Q: What does r²SCAN give for W4CrFePtCu in I4/mmm, tetragonal?
A: The enthalpy of formation is 0.10 eV per atom.

Q: What does OFR2 give for the V-Mn compound VMn3 in Immm, orthorhombic?
A: The enthalpy of formation is -0.08 eV per atom.

Task: estimate the r²SCAN result for Al3O4 (aluminum oxide) in P2_1/c, monoclinic.
Answer: enthalpy of formation -3.06 eV per atom

Task: estimate the r²SCAN+rVV10 result for the In-Bi compound InBi in P4/nmm, tetragonal.
Answer: enthalpy of formation -0.03 eV per atom

Task: estimate the r²SCAN+rVV10 result for YAl3Se6 (yttrium aluminum selenide) in P1, triclinic.
Answer: enthalpy of formation -1.22 eV per atom

Task: estimate the r²SCAN result for CuSc2TaN4 (copper scandium tantalum nitride) in P2_1/c, monoclinic.
Answer: enthalpy of formation -1.48 eV per atom

Task: estimate the r²SCAN result for Ti3N4 (titanium nitride) in C2/m, monoclinic.
Answer: enthalpy of formation -1.64 eV per atom

Task: estimate the r²SCAN result for BeSeO4 in I-4, tetragonal.
Answer: enthalpy of formation -1.43 eV per atom
Experimentally, BeSeO4 (phase not stated) has a formation enthalpy of -890.36 kJ/mol (298.15 K).

Task: estimate the r²SCAN result for YAg2ScO4 (yttrium silver scandium oxide) in Pbcn, orthorhombic.
Answer: enthalpy of formation -2.48 eV per atom

Task: estimate the r²SCAN result for Ba3SrMg4F16 (barium strontium magnesium fluoride) in Cm, monoclinic.
Answer: enthalpy of formation -4.01 eV per atom

Q: What does r²SCAN+U+rVV10 give for Sn in P6/mmm, hexagonal (spin polarization neglected)?
A: The enthalpy of formation is 0.08 eV per atom.
Experimentally, Sn (grey, Fd-3m) has a formation enthalpy of -2.1 kJ/mol, or -0.0218 eV/atom (relative to white Sn).

Task: estimate the r²SCAN+rVV10 result for CdAlGeAs3 in P2_1, monoclinic.
Answer: enthalpy of formation -0.27 eV per atom

Q: What does r²SCAN+rVV10 give for Fe4S3 in I4/mmm?
A: The enthalpy of formation is -0.25 eV per atom.

Q: What does r²SCAN give for La5YGe4 (lanthanum yttrium germanide) in P312, trigonal?
A: The enthalpy of formation is -0.82 eV per atom.

Q: What does r²SCAN+U give for Lu2VO5 (lutetium vanadium oxide) in P2_1/m, monoclinic?
A: The enthalpy of formation is -3.39 eV per atom.

Task: estimate the r²SCAN result for Mn5Pt2S12 (manganese platinum sulfide) in I4_1/amd, tetragonal.
Answer: enthalpy of formation -0.70 eV per atom

Q: What does r²SCAN+rVV10 give for NbWS4 (niobium tungsten sulfide) in Pmma, orthorhombic?
A: The enthalpy of formation is -1.05 eV per atom.

Task: estimate the r²SCAN result for the Ru-Cu compound RuCu in C2/m, monoclinic.
Answer: enthalpy of formation 0.04 eV per atom

Q: What does r²SCAN+U give for Ba11Fe6O8(AsO4)8 in C2/m, monoclinic?
A: The enthalpy of formation is -2.28 eV per atom.

Task: estimate the r²SCAN+rVV10 result for BiRhRuO6 (bismuth rhodium ruthenium oxide) in P2/c, monoclinic.
Answer: enthalpy of formation -1.13 eV per atom

Task: estimate the r²SCAN+rVV10 result for Ag2TaSbO6 in Pbca, orthorhombic.
Answer: enthalpy of formation -1.72 eV per atom

Task: estimate the r²SCAN result for ScTi15N16S8 in P3m1, trigonal.
Answer: enthalpy of formation -1.60 eV per atom

Q: What does r²SCAN give for LuGaO (lutetium gallium oxide) in P2_1/c, monoclinic?
A: The enthalpy of formation is -2.30 eV per atom.

Q: What does r²SCAN+rVV10 give for ZnBeSe2 (zinc beryllium selenide) in Pca2_1, orthorhombic?
A: The enthalpy of formation is -0.88 eV per atom.

Q: What does r²SCAN give for Ba5NiO2 (barium nickel oxide) in C2/m, monoclinic?
A: The enthalpy of formation is -1.38 eV per atom.

Task: estimate the r²SCAN result for the Ti-Nb-Al compound Ti2NbAl2 in C2/m, monoclinic.
Answer: enthalpy of formation -0.34 eV per atom

Q: What does r²SCAN give for Cu3MoO6 (copper molybdenum oxide) in Pa-3, cubic?
A: The enthalpy of formation is -1.27 eV per atom.

Q: What does r²SCAN+rVV10 give for V3PdSb3 (vanadium palladium antimonide) in P2_1, monoclinic?
A: The enthalpy of formation is -0.27 eV per atom.

Task: estimate the r²SCAN result for MgSi5 (magnesium silicide) in P2_1/m, monoclinic.
Answer: enthalpy of formation 0.02 eV per atom

Task: estimate the r²SCAN+rVV10 result for Cu3AlAs2 (copper aluminum arsenide) in Aem2, orthorhombic.
Answer: enthalpy of formation -0.02 eV per atom

Task: estimate the r²SCAN+U result for Ag3NiNbO5 (silver nickel niobium oxide) in P-1, triclinic.
Answer: enthalpy of formation -1.39 eV per atom

Task: estimate the r²SCAN result for the Fe-Be compound Fe6Be7 in R-3m, rhombohedral.
Answer: enthalpy of formation -0.15 eV per atom